First-principles data

Crystal, Space group, System, Method, Remark, Result, expt.
In2Ga2AlAs5, R3m, "(11-20) surface, 4.1 Å film", PBEsol, -, mean distance to the nearest neighbour 2.443 Å; distance between the film's outermost nuclei 2.821 Å; shortest distance between two atoms 2.395 Å, -
ordered Ba0.75Ca0.25FCl, No. 107, -, WC, -, calculated band gap 5.58 eV, -
ordered PbS0.8Te0.2, No. 12, -, PBE, -, shortest distance between two atoms 2.935 Å, -
ScInN2, R-3m, "Zr substituting for In, under +1.6% of biaxial strain in the (0001) plane ({111} on the underlying cubic axes), 1 in 7", WC, doubtful, net spin moment of the cell 0.001 μB; largest spin moment on one atom 0.000 μB, -
beta-Si3N4, -, "(0001) face, 7.3-Å-thick slab", LAK, doubtful: it includes the strain energy of another functional's geometry, surface energy 2.99 J/m², Si3N4 (phase not stated): mean surface energy 1.8 J/m² (clean powder surface)
hexagonal NbSi2, -, "(0001) face, 4.4-Å-thick slab", PW91, -, density of states within about 0.2 eV of the Fermi level 0.555 states/eV per atom, -
YSc3AlN5, No. 44, "carbon-on-nitrogen substitution (C_N) (site 2 of 5), x_C = 20%", PBEsol, -, lattice constant a 3.181 Å; lattice constant b 4.500 Å; lattice constant c 16.12 Å; mean distance from the doped site to its 6 nearest neighbours 2.313 Å; change in volume per atom 1.508 %, -
rock-salt SnTe, Fm-3m, "(001) surface, 18.9 Å film", LDA (VWN), doubtful: it includes the strain energy of another functional's geometry, surface energy 0.29 J/m², -
PtNi2Si6, P-3m1, -, r2SCAN, -, density of states within about 0.2 eV of the Fermi level 0.287 states/eV per atom, -
ordered Sc0.75Al0.25N, No. 65, "carbon-on-nitrogen substitution (C_N) (next to 2 Al and 4 Sc), x_C = 25%", LDA, -, calculated gap between filled and empty levels 0.000 eV, -
ordered GaTe0.5Se0.5, No. 156, "antimony-on-tellurium substitution (Sb_Te) (site 2 of 2), 1 of 8 replaced", PBE+D3(BJ), -, lattice constant a 3.941 Å; lattice constant c 16.01 Å; mean distance from the doped site to its 3 nearest neighbours 2.623 Å; change in volume per atom -1.146 %, -
NbMoN2, P-6m2, "neutral N vacancy, 48-atom cell, from the pure elements", r2SCAN+D3(BJ), -, defect formation energy 0.54 eV, -